Calculated properties

According to vdW-DF-C09, Li4SrPb3N4 [I-42m] (remark: doubtful: the cell and its end members may not have kept one structure) has an energy of mixing from LiSrN and LiPbN in the P42/mmc structure of -6.862 meV/atom.